RuCp2 adsorbed on bare Si(111), with adatoms and rest atoms (2×2), undissociated, 0.65 molecules/nm² by r2SCAN+rVV10 (remark: partly dissociated, with a bond stretched by over 18%) → adsorbate-induced shift of the vacuum level -0.69 eV
Si2H6 on hydroxylated wurtzite-phase ZnO(0001) carrying 5.6 μ-OH groups per nm², undissociated, 0.92 molecules/nm² by r2SCAN+rVV10 (remark: the slab has an unscreened polarization field; at best metastable, as a reacted form is lower in r2SCAN+rVV10; a bond of the surface opens) → adsorbate-induced shift of the vacuum level 1.12 eV